DFT results

baddeleyite-type hafnium(IV) oxide, Sc_Hf–Cu_i complex, spin state with total moment 1 μB for defect charge -1 and 0 μB for defect charge -2 by HISS (remark: one charge is never the lowest (negative U); the host also self-traps holes; such values missed their lab check) → vertical optical emission energy, defect to valence band, charge -2 before capture 4.59 eV
the reaction SiH2I2* → SiH2I* + I* on Si-terminated Mo3Si(110) precovered with 17.0 O per nm², 1.35 nm² cell by r2SCAN+rVV10//rev-vdW-DF2 (remark: the same calculation in rev-vdW-DF2 missed its lab check on clean surfaces' barriers; the surface itself rearranges; the layer rearranges into a lower form than its reference; it may split as it lands; the layer has a lower arrangement that the search missed; counts from the reactant's rearranged layer; the top may be too high, as its layer is in a higher form than the reactant's; the search may have missed a lower arrangement of the layer; may include a further rebuilding of the surface; only an estimate, as no saddle converged) → activation barrier relative to the adsorbed reactant 1.35 eV
BAs (F-43m) with 3.12% of the B atoms replaced by Zn (1.1×10²¹ cm⁻³), periodically repeated neutral dopants, lattice constants fixed at the undoped r2SCAN values, no SOC by TASK on r2SCAN geometries (remark: not checked against measurements) → host-core-aligned shift of the valence band maximum (VBM) with doping 0.245 eV, unfolded weight at the valence band edge E_v 87 %, fraction of the valence band edge state on zinc 5.0 %, ΔE_CBM (doped minus undoped, host cores aligned) 0.078 eV, band-unfolding weight of the CBM state 96 %, Zn contribution to the conduction band minimum 1.3 %
otherwise H-covered diamond(001)-2×1, reaction C2H5* → H* + C2H4(g) (β-hydride elimination; the group's β H atom goes to the C atom that bore the alkyl) at the two atoms of one dimer (C-C2H5 and C-H), 1.01 nm² cell by r2SCAN+rVV10 → bond distance of the new H-C bond in the product state 1.09 Å
reaction 8 HfN(s) + Hf(N(CH3)2)4(g) → 3 Hf3N4(s) + 2 C(s) + 6 CH4(g) by RPBE//rev-vdW-DF2 (remark: this method missed its lab check, putting depositions too far uphill) → electronic contribution to the reaction energy -5.76 eV, Gibbs free energy of reaction at 200 °C and 1 bar partial pressure of each gas -8.80 eV, Gibbs free energy of reaction at 300 °C and 1 bar partial pressure of each gas -9.34 eV, Gibbs free energy of reaction at 400 °C and 1 bar partial pressure of each gas -9.85 eV
amorphous indium zinc oxide with an atomic In:Zn ratio of 1:2, O atom (bonded to 4 Zn at 1.91 to 1.97 Å), pristine structure from quench run 3 by r2SCAN with semicore states (remark: such values missed their lab check; a learned potential made the glass) → oxygen-17 quadrupolar coupling C_Q -1.76 MHz
short-circuited MoN(0001)/Al0.86Sc0.14N(0001)/MoN(0001) capacitor with a wurtzite film and N-terminated electrodes, abrupt-interface single-domain slab with 8 cation planes, minority cations forming ordered zigzag chains, film lattice imposed in plane on NiAs-type MoN by RPBE on r2SCAN+rVV10 geometries (remark: the same calculation in HSE06 missed its lab check; an electrode reconstructed; sensitive to spin) → φ_Bn at the interface where P points from the electrode into the film 2.45 eV, n-type SBH (polarization into the interface) 3.13 eV, hole barrier height for polarization directed away from the interface 1.10 eV, depth of the valence-band maximum below the electrode Fermi level (P toward the interface) 0.42 eV
vanadium disilicide (VSi2) (P6222), freestanding 0.95-nm-diameter nanowire oriented along the [0001] direction, V12Si24 per period, 36 atoms in total by DFT-r2SCAN (remark: magnetic here, unlike the bulk, perhaps spuriously) → DOS at E_F 0.206 states/(eV atom)
Si2H6(ads) → SiH3SiH2(ads) + H(ads) on Rh(211) at a Cl precoverage of 5.6 nm⁻², slab area 1.07 × 10⁻¹⁴ cm² per cell by harmonic transition-state theory on optB88-vdW//rev-vdW-DF2 (remark: the same calculation in rev-vdW-DF2 missed its lab check on clean surfaces' barriers; a bond is so stretched that an adsorbate may be little more than its pieces; an adsorbed state may be short-lived; the saddle has no imaginary mode on a rigid slab; the saddle is mainly another motion than the bond's breaking) → log10(k_rev/s⁻¹) at 300 °C, per site at unit coverages -2.6
β-ZrF4(100) slab with one ZrF4 unit added, reaction Zr(N2H4)* + N2H4(g) → Zr(N2H4)2* at the added Zr atom (originally bonded to 6 F), periodic surface cell, 1.54 nm² in area by ωB97M-V//r2SCAN+rVV10 (remark: not checked against measurements; a state may be metastable) → reaction energy of the ligand uptake step -1.42 eV
germanium (Ge), Mn_Ge center, defect conc. 1E20/cm³, zero charge, 3 unpaired e⁻ by PBEsol (partly with r2SCAN force constants) + T-matrix and Boltzmann transport (remark: the same calculation in r2SCAN missed its lab check; leaves out scattering by the defect's spin or reorientation; from a small supercell, whose images affect the defect strongly; the host's gap nearly or wholly closes in this functional) → κ_ph at T = 200 K 31.8 W/m-K, κ_ph at T = 400 K 18.9 W/m-K, κ_ph at T = 600 K 13.5 W/m-K
wurtzite AlN alloyed with Y at 16.7% of cation sites, where Y-containing and Y-free basal cation planes alternate, no applied stress, Al40Y8N48 supercell, polarity inversion in 48 f.u. via the lowest-energy unconstrained route found by DFT-PBEsol (remark: not checked against measurements) → energy barrier to polarisation reversal, ΔE_b 70.5 meV per formula unit